At the r²SCAN on HSE06 geometries level, the (Sr_Hf + C_O) complex in HfZrO₄ (Pc) (polar orthorhombic phase, Hf and Zr in alternate (001) planes, charge +1, spin 1/2, on the O site with 2 Hf and 2 Zr at a mean 2.19 Å, about C1 symmetry, nucleus: Zr with 7 O at 2.01 to 2.31 Å, 3.26 Å from the atom with the most spin) (remark: this charge is never the stable one; the isotropic part is numerically unsure by about 3 MHz; the isotropic part lacks core polarization; in a test radical the isotropic part was over 25% off the all-electron value) shows a ⁹¹Zr Fermi contact term A_iso of -18.5 MHz.
At the HSE06 on r²SCAN geometries level, a Ga atom (bonded to 5 O; to 4 O without the defect; 2.49 Å from the defect) at interstitial H (charge -1; as H on metal; nearest metals Ga at 1.5 Å, Ga at 2.5 Å, Ga at 2.8 Å, Ga at 3.2 Å and Ga at 3.4 Å) in amorphous Ga2O3 (remark: such values missed their lab check; a learned potential made the glass; usually not the lowest form at this charge; the sign means little, as η is near 1) shows a gallium-71 quadrupolar coupling C_Q of -21.4 MHz.
At the r²SCAN+rVV10//rev-vdW-DF2 level, the reaction Si2H6* → 2 SiH3* on Ni-terminated δ-Ni2Si(100) (axes b < a < c) precovered with 2.9 PF3 per nm² (cell cross-section 1.05 nm^2) (remark: the same calculation in rev-vdW-DF2 missed its lab check on clean surfaces' barriers; the layer rearranges into a higher form than its reference, and a lower one may exist; it may split as it lands; the barrier may be too high, as the path starts above the reactants' lowest state; the saddle has no imaginary mode on a rigid slab; the barrier may be too low, as DFT didn't follow the whole path; an earlier saddle may be higher) shows an E_a from the adsorbed reactant of 0.88 eV.
At the DFT-HSE06 level, S on O's site next to Sn on Hf's site in monoclinic HfO2 (P21/c) (charge -1, spin 1/2, on the O site with 3 Hf at a mean 2.08 Å, about C1 symmetry, nucleus: S with 1 Sn at 2.38 Å, 3 Hf at 2.39 to 3.06 Å and 1 O at 2.69 Å, part of the defect, 2.38 Å from the atom with the most spin) (remark: this charge is never the stable one; the isotropic part lacks core polarization) shows an isotropic ³³S hyperfine constant of 44.1 MHz and a uniaxial hyperfine constant (A∥ − a)/2 of sulfur-33 of 15.3 MHz.
At the rev-vdW-DF2 on r²SCAN+rVV10 geometries level, one triplet O2 molecule in amorphous-phase Ta₃N₅ (remark: not checked against measurements; a learned potential made the glass; the search can miss sites where the gas takes an electron or reacts; for the intact gas, which may also react with the glass; in some cells the gas is partly an ion, which semilocal DFT favours, or some of the gas's spin passes to the glass) shows a median over 5 cells of the minimum solution energy (relative to the free gas, negative if bound) of 0.40 eV.
According to HSE06 (relaxed in HSE06), O at an interstitial site in amorphous In-Ga oxide (In:Ga = 2:1 at. ratio) (where the defect of charge 0 is a peroxide species, first O coordinated to Ga at 2.07 Å and In at 2.31 and 2.55 Å, second to In at 2.14 and 2.19 Å) (remark: a learned potential made the glass; not checked against measurements, and a related check on crystals missed; one site in one model) has an effective electron correlation energy (U) of -0.90 eV.
According to r²SCAN+rVV10, wurtzite GaN with Cr on 8.33% of the cation sites (stress-free, one quasi-random Ga44Cr4N48 cell) (remark: not checked against measurements; the gap is narrow, which makes responses unsure) has a kt² of 1.7 %.
At the rev-vdW-DF2 level, dissociation of adsorbed cyclo[C(O)CCH₂CHCHCHCHCH] into cyclo[C(O)CCH₂CHCHCCHCH]* and H* on Rh(100) (remark: this method missed its lab check) shows an E_a from the adsorbed reactant of 0.52 eV.
At the DFT-HSE06 level, the (N_O + F_O) complex in monoclinic ZrO₂ (P2₁/c) (charge -1, spin 1/2, on the O site with 4 Zr at a mean 2.21 Å and the O site with 3 Zr at a mean 2.09 Å, about C1 symmetry, nucleus: Zr with 6 O at 2.10 to 2.30 Å and 1 F at 2.18 Å, with the most spin) (remark: hardly checked against measurements for such a metal; much of the isotropic part may be the PAW potential's error; the isotropic part is numerically unsure by about 3 MHz; the orbital term is left out, and may be large; the isotropic part lacks core polarization) shows a ⁹¹Zr hyperfine interaction tensor eigenvalue closest to zero of 30.9 MHz, a zirconium-91 principal hyperfine coupling (intermediate in magnitude) of 57.1 MHz and a largest-magnitude principal value of the ⁹¹Zr hyperfine tensor of 68.9 MHz.
According to HSE06 on r²SCAN geometries, an O atom (bonded to 2 In and 1 Ga; to 3 In and 1 Ga without the defect; 1.56 Å from the defect) at interstitial H (charge -1; as a hydroxyl; nearest metals In at 2.5 Å, In at 2.5 Å, In at 2.5 Å, Ga at 2.9 Å and Ga at 3.1 Å) in amorphous indium-gallium oxide (1:2 In:Ga) (remark: such values missed their lab check; a learned potential made the glass; metals trap two of the electrons, and in HSE06 such forms are almost never as stable as charge +1; includes a lasting rearrangement of the glass) has a C_Q(¹⁷O) of 4.10 MHz.
According to DFT-HSE06, polar orthorhombic (Pca21) HfO2 with Sc on 9.38% of the cation sites and V on 9.38% of the cation sites (stress-free, one quasi-random Hf26Sc3V3O64 cell) (remark: not checked against measurements; uncertain, as one strain is very soft) has a B_VRH of 176 GPa and a shear modulus (Voigt–Reuss–Hill average) of 78 GPa.
At the DFT-HSE06 level, vacant O site in amorphous Ga–Sn–Zn oxide (Ga:Sn:Zn = 1:2:4) (O site with 1 Sn + 3 Zn neighbours, averaged over 4 sites, E_F = CBM, ½O₂ reference) (remark: a learned potential made the glass; not checked against measurements) shows an E_f (q = +2) of 3.18 eV.
At the DFT-HSE06 level, a Pt_Zn center in cubic MgZn₇Se₈ (F4̄3m) (ordered alloy, Wyckoff position 4b, coordinated by 4 Se at an average distance of 2.47 Å) (remark: spin-orbit coupling matters here, and is left out; less sure for a partly filled d or f shell; a charge may not be stable; the host's gap may be too narrow) shows an ε(−1/−2) − E_v of 2.46 eV and an E_c − ε(−1/−2) of 0.03 eV.
According to DFT-r2SCAN, C at the Cu(111)/β-Si₃N₄(0001) coincidence interface (1 solute per 0.50 nm², 9:1 surface unit cell match, twist angle 0°, Si₃N₄ strain -0.3% and -0.3%) (remark: not checked against measurements; an idealized interface, with no sites tried inside the Si3N4; the fracture surfaces are metastable; the conductor would break within itself first; holds only for this coverage, as the guest rebuilds the face; includes a transfer of charge that parted faces wouldn't have) has a fracture-surface segregation energy of an interstitial solute relative to bulk Cu, solute on the Si₃N₄ side (negative if bound) of -2.02 eV.
At the r²SCAN ΔSCF on r²SCAN+rVV10 geometries level, a surface Al atom (bonded to F and 3 N; 1.8 Å below the adsorbate-free surface's top heavy atom; Al-F 1.66 Å, Al-N 1.87 to 1.90 Å; one of 2 alike) beside intact adsorbed AlCl3 on AlN(0001), with three F for every four top Al atoms (coverage 1.00 per nm²) (remark: its lab check passed, but had no case like this; the slab has an unscreened polarization field; partly dissociated, with a bond stretched by over 18%; the slab's own field lowers the top's lines by roughly 0.55 eV against the substrate's; at best metastable, as a reacted form is lower; a bond of the surface opens) shows a binding energy offset of the aluminum 2p3/2 photoemission peak from the substrate's own peak of -0.48 eV and an initial-state part of BE(Al 2p3/2) − BE(substrate Al 2p3/2) of -0.88 eV.
At the DFT-r2SCAN level, the (Va_Se + O_Se) complex in 2H-WSe₂ (P6₃/mmc) (2H polytype, at the measured lattice, charge -1, Cs but nearly C3v symmetry, atom: the defect's O, with 3 W as neighbours) shows an Einstein frequency along the stiffest axis (all other atoms fixed) of 546 1/cm, a middle principal Einstein frequency of the atom with the rest of the lattice held fixed of 482 1/cm and an Einstein-oscillator wavenumber ν̃_E for one atom vibrating along its axis of smallest force constant in an otherwise rigid lattice of 468 1/cm.
According to DFT-PBEsol, diffusion of the pair of substitutional S and a vacancy on Ir sites along the Σ3 (112)[1-10] symmetric tilt grain boundary in CsCl-type IrAl (remark: not checked against measurements; a path might leave an antisite behind; a lower path may exist) has a migration barrier along [111̄] of 4.71 eV, a lowest activation energy for migration along the boundary minus that in the bulk of -0.50 eV and a migration barrier in the easiest direction minus the bulk's, plus the segregation energy of -1.52 eV.
According to r²SCAN+rVV10, an MFM capacitor at V = 0 (film: Pca21 Hf₀.₅Zr₀.₅O₂ (111), both electrodes: Ru (0001)) (6 cation planes thick, ordered alloy, hcp Ru strained to fit the film, abrupt single-domain model, polarization counted from cubic fluorite, with Sc in place of all the outermost cations and 1/2 O removed for each outermost cation at its top interface, polarized away from the top interface) (remark: not checked against measurements) has a polarisation along the film normal at mid-thickness as a proportion of its bulk value of 93 %.
At the DFT-r2SCAN level, an O atom (bonded to 4 In; 3.51 Å from the defect) at an O vacancy holding two H (charge +2; as one H on metal and a hydroxyl; the missing O was bonded to 2 In and 2 Zn; nearest metals Zn at 2.2 Å, In at 2.2 Å, Zn at 2.3 Å, In at 2.6 Å and In at 2.9 Å) in amorphous indium-zinc oxide (2:1 In:Zn) (remark: not checked against measurements; a learned potential made the glass; includes a lasting rearrangement of the glass; without the cell's charged background, about 0.2 eV higher per unit of positive charge; with the core hole its sign may differ) shows an initial-state O 1s core-level shift (CLS) from the mean O binding energy in the defect-free film of 0.50 eV and a ΔE_B(O 1s, initial state) with respect to the same site in the defect-free cell of 0.05 eV.
At the DFT-HSE06 level, the (Naᵢ + Al_Si) complex in alpha-quartz SiO₂ (charge state +1, total spin 1/2, approximate point group C1) (remark: HSE06, which gave the structure, may spread the hole too far) shows a total spin-up minus spin-down population of the Al atoms of -0.01 electrons, a total spin-up minus spin-down population of the Na atoms of 0.00 electrons, a total spin-up minus spin-down population of the O atoms of 1.02 electrons and a total spin-up minus spin-down population of the Si atoms of -0.01 electrons.
According to rev-vdW-DF2, a single titanium solute atom on a substitutional site 0.7 Å below the (111) surface of molybdenum has a z(Ti) − z(top atoms of clean surface) of -0.71 Å, an off-site relaxation distance of titanium of 0.02 Å, a d_min(Ti–Mo) of 2.66 Å, a partial charge on Ti from Bader analysis of 0.84 e and a maximum relaxation distance of any host atom of 0.08 Å.
According to PBEsol on r²SCAN geometries, a Nb_W center in cubic W (Pm3̄n) (most favorable crystallographically distinct site) (remark: not checked against measurements) has a solution energy of Nb relative to bulk Nb of -0.10 eV.
At the r²SCAN ΔSCF level, a Ga atom (neighbours O at 1.79, 1.83, 1.86 and 1.86 Å; nearest metal Ga at 3.11 Å) in amorphous gallium-zinc oxide (1:1 Ga:Zn) (pristine, quenched model 6) (remark: not checked against measurements; a learned potential made the glass) shows a Ga 2p chemical shift in binding energy, referenced to the average of all Ga sites in the defect-free film of -0.21 eV.
According to DFT-r2SCAN, one Cl atom replacing one O atom in amorphous In-Ga-Zn oxide (In:Ga:Zn atomic ratio 1:1:2) (O site with Zn–O bonds of 1.98 and 2.13 Å and In–O bonds of 2.11 and 2.21 Å before substitution) (remark: a learned potential made the glass; not checked against measurements; one site in one model; includes a lasting rearrangement of the glass) has a Fermi level, counted upwards from the conduction band minimum, at which the ion takes two electrons and parts into a neutral O vacancy and a distant ion (charge +1) of 0.79 eV.